r2SCAN+U run on RbMnCl3 in Pm-3m, (100) surface, ending in half a plane of RbCl over MnCl2, from the bulk band edges finished: electron affinity = 1.65 eV
r2SCAN+U run on CaMo2O4 in Fd-3m, (100) surface, ending in half a plane of Mo over 2 O, from the bulk band edges finished: electron affinity = 1.08 eV
HSE06 run on KNdGeS4 in P21, (10-4) surface, ending in K (out of K2Nd2Ge2) over S, half a plane of K2Nd2Ge2, 3 S, S, 3 S, KNd2Ge2 (out of K2Nd2Ge2) and 3 S, from the bulk band edges (remark: 4f levels left out) finished: electron affinity = 1.31 eV
HSE06 run on triclinic C20H26MnN4O12S2(011) surface in #2, outermost layer H, subsurface H2O and 2 O, from the bulk band edges finished: electron affinity = 3.75 eV